Calculated properties

At the DD-RSH-CAM level, Co on B's site in h-BN (space group P63/mmc) shows a shortest Co–N bond length, q = +1 of 1.88 Å, an off-center displacement of Co (charge state +1) of 1.13 Å, a shortest Co–N bond length, q = 0 of 1.80 Å, an off-center displacement of Co (charge state 0) of 0.99 Å, a shortest Co–N bond length, q = -1 of 1.87 Å and an off-center displacement of Co (charge state -1) of 1.12 Å.
At the DD-RSH-CAM level, cobalt incorporated on the yttrium sublattice (CoY) in Al3N4Y (space group Cm) (alloy with ordered site occupancies) shows a shortest Co–N bond length, q = +3 of 1.82 Å, an off-center displacement of Co (charge state +3) of 0.46 Å, a shortest Co–N bond length, q = +1 of 1.89 Å, an off-center displacement of Co (charge state +1) of 0.10 Å, a shortest Co–N bond length, q = 0 of 1.90 Å and an off-center displacement of Co (charge state 0) of 0.03 Å.